Simulation summary

compound & symmetry & case & method & work function φ [eV] \\
\hline
orthorhombic Ba$_6$Ge$_5$N$_2$(010) & Pmmn & terminated by Ge over Ba & DFT (r2SCAN) & 2.70 \\